DFT results

amorphous GaZnO_x (Ga/Zn = 2/1), O atom (bonded to 2 Ga and 1 Zn; 3.63 Å from the defect) at an O vacancy holding two H (charge +2; as one H on metal and a hydroxyl; the missing O was bonded to 2 Ga and 1 Zn; nearest metals Ga at 1.7 Å, Zn at 2.0 Å, Ga at 2.5 Å, Zn at 2.9 Å and Ga at 3.1 Å) / HSE06 on r2SCAN geometries (remark: such values missed their lab check; a learned potential made the glass; includes a lasting rearrangement of the glass) / quadrupole coupling C_Q of ¹⁷O 6.16 MHz